crystal & symmetry & functional & atomic volume [Å3/atom] \\
\hline
orthorhombic CaPb$_{2}$O$_{3}$ & Pnma & HSE06+D3 & 18.2 \\
orthorhombic Cu$_{2}$GeSeS$_{2}$ & Imm2 & r²SCAN & 19.3 \\
rhombohedral Sc$_{4}$Ir$_{2}$Pd & R$\bar{3}$m & r²SCAN & 18.9 \\
monoclinic RhPBr$_{2}$ & C2/m & HSE06+D3 & 22.4 \\